Calculated properties

Crystal & Space group & System & Functional & Remark & Substitution energy [eV] \\
\hline
Cd$_{3}$SSe$_{2}$ & P3m1 & Ga$_{Cd}$ defect (site 3 of 6), 1 in 18 & optB86b-vdW & doubtful: it includes the strain energy of another functional's geometry & 0.6 \\
CrPt6Au & P4/mmm & Zn substituting for Pt (next to 4 Au and 8 Pt), 1 in 24 & PBEsol & - & -1.0 \\
HfY$_{2}$MgO$_{6}$ & R3 & P$_{O}$ defect (site 1 of 2), 1 in 24 & PBEsol & - & 7.7 \\
Al$_{10}$NiMo & R$\bar{3}$ & Mn$_{Ni}$ defect, 1 in 4 & r²SCAN & - & -0.3 \\
CaSeO$_{4}$ & Cmce & F$_{O}$ defect (site 1 of 3), 1 in 16 & r2SCAN+rVV10 & - & -0.5 \\
RhTaSi & Pnma & Nb$_{Ta}$ defect, 1 in 8 & r²SCAN & - & -0.2 \\
Zr$_{5}$Si$_{3}$ & Fmmm & Hf$_{Zr}$ defect (14-fold site), 1 in 20 & r²SCAN & - & 0.2 \\
Ti3InN & Pm-3m & Ca substituting for In, 1 in 8 & LDA & doubtful: it includes the strain energy of another functional's geometry & 2.9 \\
Pt$_{4}$SSe$_{5}$Te$_{2}$ & P3m1 & I$_{Te}$ defect (site 1 of 2), 1 in 6 & r2SCAN+D3(BJ) & - & 0.6 \\
AuGeAs$_{2}$ & I$\bar{4}$2d & Ag$_{Au}$ defect, 1 in 8 & MS-B86bl & doubtful: it includes the strain energy of another functional's geometry & 0.4 \\
tetragonal TiPbO$_{3}$ & - & H$_{O}$ defect (1-fold site), 1 in 18 & r²SCAN & - & 4.8 \\
ZrRb$_{2}$Br$_{6}$ & I4/m & Ba$_{Rb}$ defect, 1 in 8 & r²SCAN & - & -0.8 \\